Task: estimate the r2SCAN+rVV10//rev-vdW-DF2 result for SiHCl<sub>3</sub>(a) → SiHCl<sub>2</sub>(a) + Cl(a) on the (110) face of CsCl-prototype RuSi terminated by both Ru and Si (remark: the same calculation in rev-vdW-DF2 missed its lab check; it probably has a faster way to split; DFT didn't follow the whole path).
Answer: forward activation barrier from the adsorbed reactant 0.69 eV and transition-state energy referenced to the vapor-phase reactant 0.17 eV

Q: What does rev-vdW-DF2//r2SCAN+rVV10 give for the removal of one surface atom as H2O(g) on siloxane-bridged α-quartz SiO<sub>2</sub>(0001) with 7.0 HBr/nm² adsorbed on the bare surface (1.44 nm² cell) (remark: not checked against measurements; a rebuilt layer, which a real surface needn't reach; an upper bound)?
A: The E<sub>rem</sub>, lowest value among the sites found, any ligands sourced from the surface is 0.59 eV.

Q: What does r2SCAN+rVV10 give for P on Zn's site in ZnTe (F-43m)?
A: The QTAIM charge of the P atom with the defect in the +1 charge state is 0.05 e, the QTAIM charge of the P atom with the defect in the 0 charge state is -0.05 e, the QTAIM charge of the P atom with the defect in the -2 charge state is -0.41 e and the QTAIM charge of the P atom with the defect in the -3 charge state is -0.62 e.

Q: What does r2SCAN+rVV10 on rescaled rev-vdW-DF2 geometries give for Sb in place of one Si atom in the top plane of the Si-terminated NbSi2(10-12) surface (remark: the same calculation in rev-vdW-DF2 missed its lab check on pure metals)?
A: The E<sub>subst</sub> for Sb replacing Si, with μ(Sb) = E(SbH<sub>3</sub>, gas) − (3/2)E(H<sub>2</sub>, gas) and μ(Si) = E(solid Si) per atom is -2.06 eV and the ΔE<sub>seg</sub> (this site minus the equivalent site at 4.1 Å depth) is -2.06 eV.